Simulation summary

DFT-PBE predicts that a nanosheet of α-HfNBr (2 layers) has a theoretical lowest direct bandgap of 2.121 eV.

MACE-MPA-0+D3(BJ) (machine-learned potential) gives monoclinic Zr2GeSi3O12 (space group #3) an E_form of -2.9 eV/atom.

DFT-PBEsol predicts that rhombohedral In2PSb (space group #160) has a DOS near E_F (about ±0.2 eV) of 0.047 states/eV per atom.

DFT-PBE gives a (0001)-oriented film of Sb (about 15 Å thick, with Bi for the outermost Sb) a work function of 3.8 eV.

PW91 predicts that tetragonal Co12WNbTa2 (space group #139) (remark: doubtful: it includes the strain energy of another functional's geometry) has a mixing energy relative to TaNbCo6 and TaWCo6 in the P4/mmm structure of -3.022 meV/atom.

Measurements on SnBaS2 (P21/c) find a band gap of 2.4 eV (monoclinic). HSE06@PBE gives monoclinic SnBaS2 (space group #14) a theoretical E_gap of 2.3 eV.

In experiments on WN (P-6m2), the formation enthalpy is -24.5 kJ/mol, or -0.127 eV/atom (δ, WC-type, 298 K). DFT-PBE predicts that delta-WN has an E_form of -0.1 eV/atom.

PET-OMat-S (machine-learned potential) gives the (100) facet of monoclinic CoMo2S4 (space group #12) (11.3 Å film) a surface energy per unit area of 2.3 J m⁻².